First-principles data

the reaction CuI* + Zn* → ZnI* + Cu* on Cu(111) was studied in r²SCAN+rVV10//rev-vdW-DF2 (remark: this method puts whole depositions too far uphill; an adsorbate has partly split), where its Δ_rE for separately adsorbed species equals 0.19 eV.
Within harmonic transition-state theory on r²SCAN+rVV10//rev-vdW-DF2, the reaction RhO(MeCp)* → Rh(MeCp)* + O* on Rh(211) (remark: the same calculation in rev-vdW-DF2 missed its lab check on barriers; an adsorbate's ring lies on the surface, and has nearly left its metal; the slab's lower magnetic state isn't used) is found to have a log10(k_rev/s⁻¹) at 300 °C, per site at unit coverages of 8.0.